Crystal  Symmetry  System  Theory  Remark  Result
Li-Hf co-doped wurtzite AlN with 2.08% Li and 4.17% Hf on the cation sites  -  stress-free, one quasi-random Al45Hf2LiN48 cell, uniform polarization reversal through the layered hexagonal structure  PBEsol  not checked against measurements  switching barrier 150.7 meV per formula unit; energy of the reversed state relative to the start, with the dopants left in place -1.9 meV per formula unit; spontaneous polarization (half the charge switched along c) 130.0 μC/cm²
BAs (F-43m) with a substitutional carbon concentration of 2.3×10²¹ cm⁻³ (6.25% of the arsenic sublattice)  -  periodic array of neutral dopants, at the undoped r2SCAN lattice, no spin-orbit coupling  r2SCAN  not checked against measurements  Fermi level below the valence band edge 0.569 eV; Fermi level below the conduction band edge 1.942 eV
a shorted capacitor of polar (Pca21) Hf0.5Zr0.5O2 (001) between Mo(110) electrodes  -  8 cation planes thick, ordered alloy, bcc Mo strained to fit the film, abrupt single-domain model, polarization counted from cubic fluorite, with Al in place of the metal of the electrode's first plane at its top interface, polarized away from the top interface  LDA on r2SCAN+rVV10 geometries  not checked against measurements; an electrode reconstructed  out-of-plane electric field in the film (negative if it opposes the polarization) 1.2 MV/cm
a-Ga-Zn-O (cation ratio Ga:Zn = 5:1)  -  Ga atom (bonded to 4 O; 3.88 Å from the defect) at an O vacancy holding one H (charge +1; as H on metal; the missing O was bonded to 3 Ga and 1 Zn; nearest metals Ga at 1.7 Å, Ga at 2.1 Å, Ga at 2.3 Å, Zn at 2.8 Å and Ga at 3.5 Å)  HSE06 on r2SCAN geometries  such values missed their lab check; a learned potential made the glass  quadrupole coupling C_Q of ⁷¹Ga 22.0 MHz
monoclinic Ga2O3  -  Zn–Fe defect pair (Zn(Ga)–Fe(Ga)), charge -1, spin 5/2, on the Ga site with 4 O at a mean 1.84 Å and the Ga site with 6 O at a mean 2.00 Å, about C1 symmetry, nucleus: O with 3 Ga at 1.86 to 2.08 Å and 1 Fe at 2.07 Å, 2.07 Å from the atom with the most spin  HSE06  -  principal ¹⁷O hyperfine value (smallest in size) -6.83 MHz; principal ¹⁷O hyperfine value (middle in size) -7.10 MHz; principal ¹⁷O hyperfine value (largest in size) -15.7 MHz; core-polarization part of the isotropic ¹⁷O hyperfine coupling 2.13 MHz
α-Al2O3  R-3c  Cu–Ca defect pair (Cu(i)–Ca(Al)), charge +2, spin 1, about C1 symmetry, nucleus: Cu with 6 O at 1.87 to 1.92 Å and 1 Al at 2.27 Å, part of the defect and with the most spin  r2SCAN on HSE06 geometries  transition-metal guests' couplings missed their lab check; the orbital term is left out, and may be large  axial ⁶³Cu hyperfine coupling b (A∥ = a + 2b) -8.37 MHz
hexagonal Ti3SiC2  P63/mmc  Au at an interstitial site  r2SCAN  not checked against measurements  solution energy (against bulk Au) 1.33 eV
intact Al–O bond near the amorphous Al2O3/amorphous Si3N4 interface  -  1.1 Å into the amorphous Al2O3 from interface 1, total charge 0, reaction: Al-O + H2 → Al-H + H-O  RPBE  one path at one site in one model; not checked against measurements  energy of the initial state relative to the neutral site alone and H2 in the gas 1.00 eV; energy of the transition state relative to the neutral site alone and H2 in the gas 2.52 eV; energy of the final state relative to the neutral site alone and H2 in the gas 2.14 eV
amorphous In-Ga oxide (In:Ga = 2:1)  -  H atom (neighbours Ga at 1.58 Å (which has 3 O), In at 2.28 Å (5 O); nearest O at 2.49 and 2.68 Å) at interstitial H (charge -1; as H on metal; nearest metals Ga at 1.6 Å, In at 2.3 Å, In at 2.9 Å, In at 3.5 Å and In at 3.6 Å)  LAK on r2SCAN geometries  such values missed their lab check, which had only other elements; a learned potential made the glass; usually not the lowest form at this charge; includes a lasting rearrangement of the glass  quadrupole coupling C_Q of ²H 0.071 MHz; field-gradient asymmetry η 0.18
the gas-phase reaction cyclo[C(CHCHO)CHCHCHCH] → cyclo[C(CHCO)CHCHCHCH] + H  -  -  RPBE//PBE0-D3(BJ)  -  reaction enthalpy at 298 K 275.5 kJ/mol
hafnon (HfSiO4)  -  P–B defect pair (P(Si)–B(Si)), charge +1, spin 1/2, about Cs symmetry, nucleus: P with 4 O at 1.54 Å, part of the defect, 5.03 Å from the atom with the most spin  PBEsol on HSE06 geometries  -  net spin on the atom (in its Voronoi cell) 0.000 electrons
gaseous Sn(OEt)  -  name: ethoxotin  binary-encounter-Bethe (BEB) theory on G0W0 levels//ωB97X-D3(BJ)  not checked against measurements  total electron-impact ionization cross section at 8 eV 0.390 Å²; total electron-impact ionization cross section at 10 eV 0.955 Å²; total electron-impact ionization cross section at 12 eV 1.77 Å²; total electron-impact ionization cross section at 15 eV 3.28 Å²; total electron-impact ionization cross section at 20 eV 6.00 Å²; total electron-impact ionization cross section at 30 eV 9.57 Å²
a-InGaZnO4 terminated by OH at an areal density of 6.9 nm⁻²  -  band of the scissor of SiH2 bonded to two O (one mode per cell) at the reacting site after the step O-H* + O-SiH2(NEt2)* → (O)2SiH2* + HNEt2 (earlier: SiH2(NEt2)2 binds at O-H and loses NEt2 as HNEt2), 1.2 nm² cell  PBEsol  such values missed their lab check in r2SCAN+rVV10; one small patch, and a learned potential made the glass; the product may have lower forms  harmonic wavenumber 946 cm-1
clean Cu(100) surface  -  surface Cu atom (bonded to 8 Cu, and to Si of the adsorbate; level with the adsorbate-free surface's top heavy atom) beside reacted SiHCl3 (split into Cl2HSi (on Cu) and Cl (on Cu)), coverage 0.99 per nm²  r2SCAN on r2SCAN+rVV10 geometries  other products may be lower  Bader charge of Cu (ground state) -0.04 e; Bader charge of Cu (with the core hole, counting its charge) 0.45 e
C  Fd-3m  Si on C's site next to a vacancy of C, charge +1, spin 1/2, about C2h symmetry, nucleus: C with 3 C at 1.51 to 1.53 Å and 1 Si at 2.00 Å, 2.7 Å from the atom with the most spin, mean of 4 alike  DD-PBE0 on HSE06 geometries  -  isotropic ¹³C hyperfine coupling a 20.8 MHz; axial ¹³C hyperfine coupling b (A∥ = a + 2b) 7.82 MHz; net spin on the atom (in its Voronoi cell) 0.065 electrons
non-crystalline In2O3  -  In atom (bonded to 6 O; 3.96 Å from the defect) at interstitial H (charge +1; as a hydroxyl; nearest metals In at 2.6 Å, In at 2.7 Å, In at 3.1 Å, In at 3.3 Å and In at 3.4 Å)  LAK on r2SCAN geometries  such values missed their lab check, which had only other elements; a learned potential made the glass; includes a lasting rearrangement of the glass  quadrupole coupling C_Q of ¹¹⁵In -181 MHz
reaction Hf(NH3)CpCl3* → Hf(NH2)CpCl3* + H* on Hf/N-terminated HfN(100)  -  -  optB88-vdW//rev-vdW-DF2  this method puts whole depositions too far uphill; an adsorbate's ring lies on the surface, and has nearly left its metal  reaction energy (each species adsorbed separately) -0.73 eV
the reaction Rh(hfac)(CO)2* → Rh(CF3C(O)CC(CF3)O)(CO)2* + H* on Rh(211) precovered with 4.5 Si per nm²  -  1.78 nm² cell, hfac: hexafluoroacetylacetonate  r2SCAN+rVV10//rev-vdW-DF2  the same calculation in rev-vdW-DF2 missed its lab check on clean surfaces' barriers; the slab's lower magnetic state isn't used  activation barrier from the adsorbed reactant 0.90 eV; energy of the transition state relative to the gas-phase reactant -3.43 eV
gaseous AuMe(NH3)  -  name: ammine(methyl)gold  binary-encounter-Bethe (BEB) theory on G0W0 levels//ωB97X-D3(BJ)  not checked against measurements  peak total electron-impact ionization cross section 15.0 Å²; electron energy at the peak of the ionization cross section 71 eV
amorphous In-Ga-Zn oxide (In:Ga:Zn = 2:1:3)  -  O atom (bonded to 1 In and 3 Zn; 2.76 Å from the defect) at two interstitial H from a split H2 (charge 0; as one H on metal and a hydroxyl; the metals nearest to either H are Zn at 1.7 Å, Zn at 1.8 Å, Zn at 2.2 Å, In at 2.6 Å and In at 2.8 Å)  LAK on r2SCAN geometries  such values missed their lab check; a learned potential made the glass  quadrupole coupling C_Q of ¹⁷O -1.96 MHz
a shorted capacitor of polar (Pca21) HfO2 (001) between LaO-ended LaNiO3(001) electrodes  -  8 cation planes thick, cubic perovskite LaNiO3 strained to fit the film, abrupt single-domain model, polarization counted from cubic fluorite  PBEsol on r2SCAN+rVV10 geometries  the same calculation in HSE06 missed its lab check; the electrode is strained by up to 6.6%; an electrode reconstructed  electron barrier (interface that the polarization points away from) 3.02 eV; electron barrier (interface that the polarization points toward) 2.71 eV; hole barrier (interface that the polarization points away from) 1.32 eV; hole barrier (interface that the polarization points toward) 1.63 eV
β-SiC  -  Cu-for-C substitution, neutral, 3 unpaired electrons, 1e20 defects/cm³  PBEsol (partly with r2SCAN force constants) + T-matrix and Boltzmann transport  the same calculation in r2SCAN missed its lab check; leaves out scattering by the defect's spin or reorientation; may not be converged in the phonon mesh; from a small supercell, whose images affect the defect strongly  lattice thermal conductivity at 300 K (free paths limited by boundaries to 20 nm) 28.0 W/(m K); lattice thermal conductivity at 300 K (free paths limited by boundaries to 100 nm) 58.9 W/(m K); lattice thermal conductivity at 300 K (free paths limited by boundaries to 1000 nm) 94.2 W/(m K)
clean AlN(10-10)  -  reaction CBr4(g) → CBr3* + Br* (dissociative adsorption; CBr3 goes to the Al atom and Br to the N atom) at two bonded surface atoms (bare Al and bare N), 1.23 nm² cell  r2SCAN+rVV10  a much lower form of the product may exist  change in the cell's outward dipole (after the step, with any gaseous product gone, from the surface before the step) -0.03 e Å
hydroxylated hexagonal La2O3(0001), with 10.0 OH per nm²  -  reaction O-La(C5H5)2* + H2O → O-La(C5H5)(OH)* + CpH (co-reactant's ligand exchange; following O-H* + LaCp3 → O-La(C5H5)2* + CpH; the grafted La is bonded to one O and two OH of the surface), 1.20 nm² cell  r2SCAN+rVV10  the reference surface relaxed to a lower form; the surface rearranged as it relaxed  length of the new La-O bond in the product 2.31 Å